DFT results

Crystal, Space group, Case, Theory, Remark, Result
InGa2AlSb2As2, Cm, -, LDA, -, bulk modulus B 60 GPa
Mg4TeO7, R3, -, rMS-RPBEl, -, E_f -1.2 eV/atom
SrMgIn4Pd2, Immm, -, PET-OMat-S (machine-learned potential), without LO-TO splitting, highest optical phonon frequency at Γ 313 cm-1
TiNbVBi, I4/mmm, (100)-plane biaxial strain: +1%, r2SCAN+SOC, -, DOS near EF (about ±0.2 eV) 0.713 states/eV per atom